Q: What does DFT (PBEsol) give for the (010) surface of BaMgF₄ in No. 63 (14.4 Å slab)?
A: The surface energy is 0.28 J m-2.

Task: estimate the optB88-vdW result for a neutral Ta interstitial in Hf2Ta2Se7Te in Pm (24-atom cell, from the pure elements) (remark: doubtful: it includes the strain energy of another functional's geometry).
Answer: formation energy E_f 0.70 eV

Task: estimate the DFT (r2SCAN) result for the (110) surface of NH₄At in No. 215 (15.4 Å slab).
Answer: conduction band minimum below the vacuum level 2.28 eV

Q: What does DFT (r2SCAN) give for a neutral Co vacancy in ScIrCoB2 in I-4m2 (25-atom cell)?
A: The average DOS within approximately ±0.4 eV of the Fermi level is 0.414 states/eV per atom.